{"compound": "HF/trifluoroacetic acid at 280 °C and 15000 Pa", "method": "B3LYP-D3(BJ)", "remark": "the pressure is the additive's, beside 1,000 Pa of HF", "helper's saddle energy on oxide [eV]": 0.26}